First-principles data

Task: estimate the PBE result for Ga2PAs (space group P-4m2, No. 115) (under +2.25% shear between [110] and [001]).
Answer: E_strain 2.011 meV/atom and shearing stress 1.285 GPa

Task: estimate the PBE+U+D3(BJ)-ATM result for ScCu2AlO4 (space group P-3m1, No. 164).
Answer: bulk modulus B0 149 GPa